First-principles data

[rev-vdW-DF2] L12 titanium trialuminide: average volume per atom = 15.6 Å³/atom
[HSE12s] AgAuIn4 in P-6m2, superlattice, 1/1 stacking: density of states N(E) averaged over approximately E_F ± 0.4 eV = 0.285 states/eV per atom
[BEEF-vdW] HfSeTe in P-3m1: average volume per atom = 30.0 Å³/atom
[PET-OMAD-S (machine-learned potential)] Ti6AgAu in Pm-3, superlattice, 1/1 stacking: G_VRH = 66.52 GPa, E_VRH = 169.8 GPa, frequency of the highest optical mode at Γ in the computed cell = 281.8 cm⁻¹, Hill-averaged Poisson ratio = 0.276, longitudinal acoustic velocity (polycrystalline average) = 5.313 km s⁻¹, transverse elastic wave velocity in the polycrystal = 2.954 km s⁻¹
[r²SCAN] Ti2Fe2Ir2AlGa in P-4m2, superlattice, 1/1 stacking (remark: doubtful): average electron effective mass = 0.55 m₀
[r²SCAN] WPtRhCo in Ama2, superlattice, 1/1 stacking: density of states N(E) averaged over approximately E_F ± 0.4 eV = 0.657 states/eV per atom, spin polarisation in the vicinity of the Fermi level = -1.42 %, highest spin moment of any atom = 1.562 μB
[rSCAN] Ti3Ge in Pm-3n: calculated electronic band gap = 0.00 eV
[HSE06] FePtCo2Mn8 in Pm: density of states N(E) averaged over approximately E_F ± 0.4 eV = 0.313 states/eV per atom, spin polarisation in the vicinity of the Fermi level = -23.79 %, highest spin moment of any atom = 3.715 μB